CsCl-type PdLi (Pm-3m, No. 221) by PET-MAD-S 1.6 (machine-learned potential) (remark: without LO-TO splitting) => highest-frequency Γ mode without LO–TO splitting 379 cm^-1
LiNaMoSe4 (I-4, No. 82) by GGA-PBEsol (remark: without LO-TO splitting) => highest-frequency Γ mode without LO–TO splitting 349 cm^-1
V2MoO8 (Cmm2, No. 35), under biaxial strain of +2% in the (001) plane by r²SCAN (remark: without LO-TO splitting) => highest-frequency Γ mode without LO–TO splitting 976 cm^-1
Ti2Pt2NiCuAl2 (P-4m2) by HSEsol (remark: without LO-TO splitting) => highest-frequency Γ mode without LO–TO splitting 355 cm^-1